Crystal	Case	Functional	Remark	Adsorption energy (negative if bound) [eV]
SbH3/α-cristobalite SiO2(101), single-silanol density 4.9 nm⁻²	associative (non-dissociative) adsorption at 0.61 nm⁻²	HSE06-D3//r²SCAN+rVV10	the same calculation in r2SCAN+rVV10 missed its lab check	-0.36